[r²SCAN+rVV10] amorphous HfSiO4, reaction Hf-O + H2 → Hf-H + H-O of one molecule with one Hf-O bond, at one 2.07 Å bond picked as typical, with the attacked Hf bonded to 6 O, and the leaving O to 1 Si and 2 Hf at angles of 100° and 141° to the bond, with the molecule beside it, before it reacts (remark: a learned potential made the glass): internuclear distance r between the attacked hafnium and the leaving oxygen = 2.07 Å, Hf–H attack distance (target atom to the attacking atom of the molecule) = 3.08 Å, H–H separation between the attacking and transferring atoms of the molecule = 0.74 Å, internuclear distance r from the migrating H to the leaving-group O = 3.24 Å